Simulation summary

Calculations on the etch step (*Ge)2(*GeF)GeF + H2O(g) → (*Ge)2(*GeF)Ge(OH) + HF(g) (H2O replacing F) on F/Ge(100)-(2×1) with F-Ge-Ge-F dimers (1.28 nm² surface cell) with r²SCAN+rVV10 (remark: its k-points omit Γ, so the gap may be too wide) yield a lowest unoccupied level of the slab (after the step, with any gaseous product gone, relative to vacuum) of -5.58 eV.

With HSE06-D3(BJ)//r²SCAN+rVV10, we obtain for the etch step (*CH2)SiF(CH3)2 + H2O(g) → *CH3 + SiF(CH3)2(OH)(g) (H2O breaking the last Si-C back bond) on α-cristobalite SiO2(101) surface with 4.9 single silanols/nm² (1.63 nm² surface cell) a lowest unoccupied level of the slab (after the step, with any gaseous product gone, relative to vacuum) of -1.32 eV.